Task: estimate the PET-OMAD-S (machine-learned potential) result for trigonal In$_{6}$PAs$_{4}$Sb [P3m1, #156].
Answer: ΔE$_{f}$ -0.16 eV per atom

Task: estimate the LDA result for orthorhombic CsLaLuF$_{7}$ [Amm2, #38] (remark: doubtful: it includes the strain energy of another functional's geometry).
Answer: ΔE$_{f}$ -4.01 eV per atom

Q: What does vdW-DF-cx give for trigonal TiSn$_{2}$S$_{3}$Se$_{3}$ [P3m1, #156] (remark: doubtful: it includes the strain energy of another functional's geometry)?
A: The ΔE$_{f}$ is -0.71 eV per atom.

Task: estimate the r2SCAN+D3(BJ)-ATM result for SrZnSO5 [C2/c].
Answer: ΔE$_{f}$ -1.64 eV per atom

Q: What does r2SCAN+rVV10 give for orthorhombic Zr$_{2}$MnB$_{4}$ [Immm, #71]?
A: The ΔE$_{f}$ is -0.54 eV per atom.

Q: What does rMS-RPBEl give for orthorhombic Sc$_{3}$SeTe$_{2}$ [Immm, #71]?
A: The ΔE$_{f}$ is -1.26 eV per atom.

Task: estimate the revTPSS result for Mg₂Cd₄SeSTe₄ [Cm] (remark: doubtful: it includes the strain energy of another functional's geometry).
Answer: ΔE$_{f}$ -0.63 eV per atom

Task: estimate the PET-OMat-S (machine-learned potential) result for In4Al2NAs5 [Pm].
Answer: ΔE$_{f}$ -0.19 eV per atom

Q: What does PBEsol give for HfFe5S6 [P-31m] (remark: not the ground state)?
A: The ΔE$_{f}$ is -0.59 eV per atom.

Task: estimate the optB88-vdW result for triclinic ordered BaTe$_{1.5}$S$_{0.5}$ [P1, #1].
Answer: ΔE$_{f}$ -1.32 eV per atom

Q: What does TPSS give for trigonal SnGe$_{5}$Se$_{5}$Te [P3m1, #156] (remark: doubtful: it includes the strain energy of another functional's geometry)?
A: The ΔE$_{f}$ is -0.26 eV per atom.

Q: What does LDA give for rhombohedral Ca$_{2}$PI [R$\bar{3}$m, #166]?
A: The ΔE$_{f}$ is -1.64 eV per atom.